{"formula": "amorphous InGaZnO4 of low density (5.53 g/cm³)", "case": "Ga atom (bonded to 4 O; 2.96 Å from the defect) at an O vacancy holding one H (charge +1; as H on metal; the missing O was bonded to 2 In and 1 Ga; nearest metals Ga at 2.0 Å, In at 2.1 Å, In at 2.7 Å, Ga at 3.0 Å and Zn at 3.3 Å)", "xc": "LAK on r²SCAN geometries", "remark": "such values missed their lab check; a learned potential made the glass", "⁷¹Ga NMR quadrupolar coupling parameter C_Q [MHz]": -14.1}